Calculated properties

* RbC6O2Br4 (P212121): r2SCAN meta-GGA bulk over shear modulus 2.21, longitudinal sound speed 2.14 km/s, transverse sound speed 1.14 km/s, mean sound speed 1.27 km/s, Debye temperature 138 K, minimum lattice thermal conductivity 0.33 W/(m K)